Computed values

monoclinic HfO$_{2}$, O-site F adjacent to Hf-site Ba | DFT (r2SCAN) (remark: the host may rearrange around Ba_Hf–F_O(+2); a lower state of Ba_Hf–F_O(+2) may be missing; the host may rearrange around Ba_Hf(+1); a lower state of Ba_Hf(+1) may be missing) | binding energy for (Ba$_\text{Hf}$-F$_\text{O}$)[2+] from Ba$_\text{Hf}$[+] + F$_\text{O}$[+] (energy cost of separating the pair): 0.39 eV